Simulation summary

## a-SiO2 with 2.1 OSiMe3/nm² and 2.1 OH/nm², surface O atom (bonded to Si, and to Hf of the adsorbate; 3.2 Å below the adsorbate-free surface's top heavy atom) beside reacted Hf(OMe)4 (turned into C4H13HfO4 (with H from the slab, on O)), adsorption density 0.69 nm⁻²
HSE06 ΔSCF on r²SCAN+rVV10 geometries results
remark: its lab check passed, but had no case like this; one small patch, and a learned potential made the glass; the surface is metastable, as it has a lower form; other products may be lower
O 1s core ionization energy (relative to the vacuum level of the surface with no adsorbate, calibrated using one experimental peak): 535.39 eV
oxygen 1s core-electron binding energy shift (ΔCEBE) from the same level in the substrate: -2.15 eV

## Al(CH3CH(CH2)CH3)3 adsorbed on Al-terminated RuAl(100) precovered with 3.7 Cl per nm², lateral cell area: 1.61 nm²
optB88-vdW//rev-vdW-DF2 results
remark: the same calculation in rev-vdW-DF2 missed its lab check on clean surfaces
adsorbate binding energy (negative = attractive): -2.20 eV
ΔΔE_ads vs. clean surface (positive = weaker binding): -0.42 eV

## (100)-oriented Si0.5Ge0.5 with a 2×1 surface whose dimer atoms each carry one H, etch step (*Ge)GeH3 + *Ge-H → *Ge + *Ge + GeH4(g) (GeH4 leaving, with a neighbour's H; once the site has reacted with 2 H2), 1.22 nm² slab model
r²SCAN+rVV10 results
remark: its k-points omit Γ, so the gap may be too wide; one random arrangement of the alloy
calculated electronic band gap of the thin slab prior to the step, with surface states included: 1.80 eV
calculated Eg of the thin slab at the TS, surface states included: 0.65 eV

## amorphous In-Ga oxide (In:Ga = 2:1), O atom (neighbours Ga at 1.84 Å (which has 4 O), In at 2.10 Å (5 O), In at 2.11 Å (5 O)), defect-free, quenched sample 8, 1 eV broadening, energy scale calibrated to ZnO's measured peak
LAK with a full core hole on r²SCAN geometries results
remark: such values missed their lab check; a learned potential made the glass
E_onset (O K-edge, σ = 0.25 Mb): 532.12 eV
center of gravity of the O K-edge absorption from 528 to 548 eV: 538.36 eV
energy position of peak 1 of 3 in the O K-edge X-ray absorption near-edge structure: 533.9 eV
energy of the 2nd of 3 peaks in the O K-edge XANES: 535.3 eV
energy position of peak 3 of 3 in the O K-edge absorption spectrum: 543.2 eV